Computed values

r2SCAN meta-GGA gives Cu1 Sb2 Y1 (space group P4/nmm, tetragonal) a ρ<sub>calc</sub> of 7.19 g/cm³, a decomposition energy ΔE<sub>d</sub> (compound minus competing phases) of 1 meV atom⁻¹, an atomisation energy per atom of 3.97 eV atom⁻¹ and a total density of states (TDOS) at E<sub>F</sub> of 0.30 per eV per atom.
r2SCAN meta-GGA gives Cs2MoS4 (space group Pnma) a ρ<sub>calc</sub> of 3.39 g/cm³, a decomposition energy ΔE<sub>d</sub> (compound minus competing phases) of -91 meV atom⁻¹ and an atomisation energy per atom of 3.88 eV atom⁻¹.
r2SCAN meta-GGA gives Cd2 Ge1 Te4 (space group I-4, tetragonal) a ρ<sub>calc</sub> of 5.68 g/cm³, a decomposition energy ΔE<sub>d</sub> (compound minus competing phases) of 8 meV atom⁻¹ and an atomisation energy per atom of 2.49 eV atom⁻¹.
DFT-LDA predicts that ScMgMo (space group P4/nmm) has a ρ<sub>calc</sub> of 4.77 g/cm³, a decomposition energy ΔE<sub>d</sub> (compound minus competing phases) of -26 meV atom⁻¹ and a total density of states (TDOS) at E<sub>F</sub> of 0.66 per eV per atom.
r2SCAN meta-GGA predicts that Li1 N1 Ni1 (space group P4/mmm, tetragonal) has a ρ<sub>calc</sub> of 4.05 g/cm³, a decomposition energy ΔE<sub>d</sub> (compound minus competing phases) of 150 meV atom⁻¹, an atomisation energy per atom of 3.82 eV atom⁻¹ and a total density of states (TDOS) at E<sub>F</sub> of 0.31 per eV per atom.
r2SCAN+rVV10 gives Be3 Te4 Zn1 (space group I-42m, tetragonal) a ρ<sub>calc</sub> of 5.27 g/cm³, a decomposition energy ΔE<sub>d</sub> (compound minus competing phases) of 10 meV atom⁻¹ and an atomisation energy per atom of 3.39 eV atom⁻¹.
r2SCAN+rVV10 predicts that Al1 As1 S1 Zn1 (space group Pmn2<sub>1</sub>, orthorhombic) has a ρ<sub>calc</sub> of 3.94 g/cm³, a decomposition energy ΔE<sub>d</sub> (compound minus competing phases) of 2 meV atom⁻¹ and an atomisation energy per atom of 3.68 eV atom⁻¹.
r2SCAN+rVV10 gives Ag16Hg8Sn7WSe8S24 (space group Cm) a ρ<sub>calc</sub> of 5.99 g/cm³, a decomposition energy ΔE<sub>d</sub> (compound minus competing phases) of 66 meV atom⁻¹, an atomisation energy per atom of 3.15 eV atom⁻¹ and a total density of states (TDOS) at E<sub>F</sub> of 0.09 per eV per atom.
r2SCAN meta-GGA predicts that Ca2 Co3 O8 (space group C2/m, monoclinic) has a ρ<sub>calc</sub> of 4.45 g/cm³, a decomposition energy ΔE<sub>d</sub> (compound minus competing phases) of -7 meV atom⁻¹ and an atomisation energy per atom of 5.01 eV atom⁻¹.
r2SCAN meta-GGA gives matlockite-type GdOCl a ρ<sub>calc</sub> of 6.62 g/cm³ and an atomisation energy per atom of 6.10 eV atom⁻¹.
r2SCAN meta-GGA gives Ir1 Nd1 Zr1 (space group Pnma, orthorhombic) a ρ<sub>calc</sub> of 10.07 g/cm³, a decomposition energy ΔE<sub>d</sub> (compound minus competing phases) of -24 meV atom⁻¹ and a total density of states (TDOS) at E<sub>F</sub> of 0.71 per eV per atom.
r2SCAN meta-GGA gives Bi2Ge2S5 (space group P-3m1) a ρ<sub>calc</sub> of 5.57 g/cm³, a decomposition energy ΔE<sub>d</sub> (compound minus competing phases) of 99 meV atom⁻¹ and an atomisation energy per atom of 3.28 eV atom⁻¹.
r2SCAN meta-GGA predicts that Ga1 P1 Pt5 (space group P4/mmm, tetragonal) has a ρ<sub>calc</sub> of 16.94 g/cm³, a decomposition energy ΔE<sub>d</sub> (compound minus competing phases) of -15 meV atom⁻¹, an atomisation energy per atom of 5.44 eV atom⁻¹ and a total density of states (TDOS) at E<sub>F</sub> of 0.14 per eV per atom.
r2SCAN meta-GGA predicts that Mn2 Sc1 (space group Cmcm, orthorhombic) has a ρ<sub>calc</sub> of 5.12 g/cm³, a decomposition energy ΔE<sub>d</sub> (compound minus competing phases) of 7 meV atom⁻¹, an atomisation energy per atom of 3.63 eV atom⁻¹ and a total density of states (TDOS) at E<sub>F</sub> of 0.76 per eV per atom.
r2SCAN+rVV10 gives NdGaSi (space group I41md) a ρ<sub>calc</sub> of 6.42 g/cm³, a decomposition energy ΔE<sub>d</sub> (compound minus competing phases) of -24 meV atom⁻¹ and a total density of states (TDOS) at E<sub>F</sub> of 0.13 per eV per atom.
r2SCANh gives ordered CdSn<sub>0.125</sub>Ge<sub>0.875</sub>P<sub>2</sub> (space group I-4, tetragonal) a ρ<sub>calc</sub> of 4.63 g/cm³ and a decomposition energy ΔE<sub>d</sub> (compound minus competing phases) of 4 meV atom⁻¹.